Computed values

According to mBEEF, W6TiTa (P4/mmm, #123) has a heat of formation of -0.1 eV/atom.
According to DFT (PBEsol), TaAg3S2Te2 (C2, #5) (lattice parameters set to Ag3BiS2Te2 values) has a nearest-neighbor distance averaged over all atoms of 2.486 Å and an average nearest-neighbor distance at the 4-coordinate Ta site of 2.474 Å.
At the HSE06 hybrid DFT level, Sc3CoAl3Si2 (P-62m) shows a bulk modulus B_0 of 116 GPa.
According to MACE-MPA-0 (machine-learned potential), AlN (F-43m) (-1% uniaxial strain along [111]) has a strain energy of 1.325 meV/atom and a stress along the uniaxial loading direction (positive for tension) of -3.993 GPa.
According to r2SCAN meta-GGA, AlLaTe2 (Pm, #6) (-1.2% [001] uniaxial strain) has a strain energy of 1.229 meV/atom and a stress along the uniaxial loading direction (positive for tension) of -1.123 GPa.
According to N12, V4GeSiN2 (P-6m2, #187) has a heat of formation of -0.8 eV/atom.
According to DFT-LDA, NaAlSeS (C2) (remark: doubtful: it relaxed to a cell whose proportions differ from the given one's by over 8%) has a bulk modulus B_0 of 27 GPa.
At the OFR2 level, ZrN (P-62m, #189) shows a density of states N(E) averaged over approximately E_F ± 0.2 eV of 0.679 states/eV per atom.
According to HSE06 hybrid DFT, Au2Ag2Sr (I4/mmm, #139) has a density of states N(E) averaged over approximately E_F ± 0.2 eV of 0.348 states/eV per atom.
According to HSE06 hybrid DFT, Al4NPAs2 (Amm2, #38) has an average volume per atom of 19 Å³ per atom.
According to HSE06 hybrid DFT, Pd6ZrSb (P4/mmm, #123) has a theoretical bandgap energy of 0.0 eV.
At the mBEEF level, ScCaS2 (P6_3/mmc, #194) shows an average volume per atom of 21 Å³ per atom.
At the CHGNet 0.3.0 (machine-learned potential) level, NiSi2 (Fm-3m, #225) (ε_biax = -1.5% in the (110) plane) (remark: without LO-TO splitting) shows a highest Γ-point phonon frequency of 251 1/cm.
According to r2SCAN meta-GGA, NbTaP2 (Pmm2, #25) (+1.5% equibiaxial strain in (010), other strain components zero) has a density of states N(E) averaged over approximately E_F ± 0.2 eV of 0.104 states/eV per atom, a strain energy of 9.902 meV/atom and an avg. in-plane stress (+ = tension) of 6.446 GPa.
According to DFT (PBEsol), InGa2AlSb4 (P-42m) (-1% biaxial strain in the (001) plane) has a strain energy of 1.460 meV/atom and an avg. in-plane stress (+ = tension) of -0.786 GPa.
According to r²SCAN+D3(BJ), Na2FrAsSe4 (I-42m, #121) has an average volume per atom of 32 Å³ per atom.